First-principles data

Within r2SCAN meta-GGA, an O atom (bonded to 3 In and 1 Zn; 3.49 Å from the defect) at an O vacancy (charge 0; the missing O was bonded to 2 In and 2 Zn; nearest metals Zn at 1.5 Å, Zn at 1.9 Å, In at 1.9 Å, In at 2.4 Å and Ga at 3.5 Å) in amorphous InGaZnO4 (cooled at 270 K/ps) (remark: such values missed their lab check; a learned potential made the glass) is found to have a quadrupole coupling C_Q of ¹⁷O of 3.30 MHz and a field-gradient asymmetry η of 0.83.